First-principles data

water-induced Ge–Ge bond scission in the Ge(OH)F$_2$-GeH$_3$ cluster model of germanium in aqueous solution, 3 further explicit waters, in pure water, an alternative to the lowest path found, direct path with no adduct by LC-ωPBE-D3(BJ)/SMD//B3LYP-D4 (remark: this method missed its lab check; ωB97M-V's barriers for Ge and SiGe are far above those from measured etch rates) → overall free-energy barrier ΔG‡ (25 °C, largest climb from the reactants or any earlier minimum) 190.5 kJ mol⁻¹
the aqueous cleavage of the Ge-O bond of Ge(OH)3-OSiH3 (a cluster model of SiGe's oxide) by water, 4 further explicit waters, in pure water, associative path by ωB97M-V/SMD//B3LYP-D4 (remark: this method missed its lab check) → overall free-energy barrier ΔG‡ (25 °C, largest climb from the reactants or any earlier minimum) 52.9 kJ mol⁻¹, log10 of the Eyring rate constant per bond (s⁻¹) in pure water at 25 °C 3.5
HF-assisted hydrolysis of the Si-Br bond of SiH(SiH$_3$)$_2$-Br (cluster model of halogen-etched Si) in water, 3 further explicit waters, etchant at 1 mol/L, associative path by ωB97M-V/SMD//B3LYP-D4 (remark: this method missed its lab check; counts from a minimum that may not be reached; rough, as its top isn't a saddle) → effective activation Gibbs energy at 25 °C (maximum rise above the lowest preceding minimum, reactants and off-path minima included) 38.0 kJ mol⁻¹, log10 of the Eyring rate constant per bond (s⁻¹) at 25 °C and 1 M etchant 6.1
hydrolytic Si–O scission aided by H$_3$PO$_4$(aq) in the Si(CH$_3$)$_3$-OH cluster representing a low-k SiCOH dielectric, 3 further explicit waters, etchant at 1 mol/L, associative path by ωB97M-V/SMD//B3LYP-D4 (remark: this method missed its lab check) → overall free-energy barrier ΔG‡ (25 °C, largest climb from the reactants or any earlier minimum) 76.7 kJ mol⁻¹, log10 of the Eyring rate constant per bond (s⁻¹) at 25 °C and 1 M etchant -0.6, log_10 of the second-order transition-state theory rate constant per bond in M⁻¹ s⁻¹ (25 °C, dilute limit) -0.6
the aqueous oxidation of the Si-H bond of SiF3-H by H2SO5, 3 further explicit waters, etchant at 1 mol/L, its parts already together, multistep oxidation by r²SCAN-D4/SMD//B3LYP-D4 (remark: this method missed its lab check) → overall free-energy barrier ΔG‡ (25 °C, largest climb from the reactants or any earlier minimum) 50.1 kJ mol⁻¹, log10(k$_{Eyring}$/s⁻¹) per bond at 25 °C with 1 mol/L pre-associated etchant 4.0
aqueous cleavage of the Si-O bond of Si(OSi(OH)3)(OH)2-OSi(OH)3 (a cluster model of SiO2) by water (helped by H3PO4), 3 further explicit waters, etchant at 1 mol/L, associative path by LC-ωPBE-D3(BJ)/SMD//B3LYP-D4 (remark: this method missed its lab check) → overall free-energy barrier ΔG‡ (25 °C, largest climb from the reactants or any earlier minimum) 73.1 kJ mol⁻¹, log10 of the Eyring rate constant per bond (s⁻¹) at 25 °C and 1 M etchant 0.0
hydrolytic cleavage of the silicon–oxygen bond of the SiO$_2$ model compound Si(OH)$_3$-OSi(OSiH$_3$)$_3$ by H2O in an aqueous medium, 3 further explicit waters, in pure water, an alternative to the lowest path found, associative path by r²SCAN-D4/SMD//B3LYP-D4 (remark: this method missed its lab check) → overall free-energy barrier ΔG‡ (25 °C, largest climb from the reactants or any earlier minimum) 68.6 kJ mol⁻¹
aqueous cleavage of the Ge-Si bond of GeH2-Si on an edge of a ten-atom cage cut from silicon and capped with H, as on a (100) face, with Si elsewhere (a cluster model of SiGe) by water, 3 further explicit waters, in pure water, direct path with no adduct by r²SCAN-D4/SMD//B3LYP-D4 (remark: this method missed its lab check; rough, as its top isn't a saddle; ωB97M-V's barriers for Ge and SiGe are far above those from measured etch rates) → overall free-energy barrier ΔG‡ (25 °C, largest climb from the reactants or any earlier minimum) 177.6 kJ mol⁻¹, log10 of the Eyring rate constant per bond (s⁻¹) in pure water at 25 °C -18.3